Within DFT-PBEsol, Sb1 Ta1 Zr2 [P4/mmm] is found to have an enthalpy of formation of -0.38 eV per atom.

Rh1 Ta3 [Pm3̄n] was studied in WC (remark: doubtful: it includes the strain energy of another functional's geometry), where its enthalpy of formation equals -0.33 eV per atom.

Sn2 Ti3 Zr3 [P6̄m2] (1 + 1 superlattice) was studied in MACE-MPA-0 (machine-learned potential), where its enthalpy of formation equals -0.30 eV per atom.

Within DFT-r2SCAN, Mo6RhGa [Pm-3] is found to have an enthalpy of formation of -0.08 eV per atom.

Within DFT-PBEsol, Co2 Fe1 Ru1 Sc8 [P422] (1 + 1 superlattice) is found to have an enthalpy of formation of -0.26 eV per atom.

Within DFT-PBEsol, Ir1 Pt1 W2 [P2/m] (2 + 2 superlattice) is found to have an enthalpy of formation of -0.32 eV per atom.

Ba2 Ir3 Pt1 [R3̄m] was studied in DFT-PBEsol, where its enthalpy of formation equals -0.25 eV per atom.

Hf2 Rh1 Ru1 [P4/mmm] (3 + 3 superlattice) was studied in DFT-r2SCAN, where its enthalpy of formation equals -0.90 eV per atom.